| formula | case | theory | remark | shift of the valence band edge on doping (aligned at the host's cores) [eV] | spectral weight kept by the valence band edge [%] | share of the valence band edge on Se [%] | shift of the conduction band edge on doping (aligned at the host's cores) [eV] | spectral weight kept by the conduction band edge [%] | share of the conduction band edge on Se [%] |
|---|---|---|---|---|---|---|---|---|---|
| Se-substituted 2H-WS2 (P63/mmc, 6.25% of the S sublattice, 2.3×10²¹ dopants/cm³) | bulk layered compound, periodic impurities in the neutral charge state, lattice vectors from r2SCAN+rVV10 before doping, SOC off | LAK on r2SCAN+rVV10 geometries | not checked against measurements | 0.002 | 100 | 1.5 | -0.020 | 99 | 3.3 |